| crystal | system | method | remark | result |
|---|---|---|---|---|
| gaseous InH3(C2H4) | name: (ethylene)trihydridoindium | binary-encounter-Bethe (BEB) theory on Hartree-Fock orbitals with an ωB97M-V threshold | this method missed its lab check | peak electron-impact TICS 10.5 Å² |
| gaseous RuCp(SiH3)(CO)2 | name: dicarbonyl(cyclopentadienyl)(silyl)ruthenium | binary-encounter-Bethe (BEB) theory on G0W0 levels//ωB97X-D3(BJ) | not checked against measurements | peak electron-impact TICS 28.0 Å²; electron energy at the peak of the ionisation cross section 75 eV |